DFT results

Within DD-PBE0 on HSE06 geometries, the complex formed by a Mg substitutional on Hf and a Si substitutional on Hf in hafnium oxide [#29] (charge -3, spin 1/2, about C1 symmetry, nucleus: O with 1 Si at 1.68 Å and 2 Hf at 2.17 to 2.21 Å, 1.68 Å from the atom with the most spin) (remark: the electron may be partly the host's own) is found to have an isotropic ¹⁷O hyperfine constant A_iso of -69.2 MHz, a ¹⁷O anisotropic hfi parameter (A∥ − a)/2 of -10.9 MHz and a net spin within the atom's Voronoi cell of 0.068 electrons.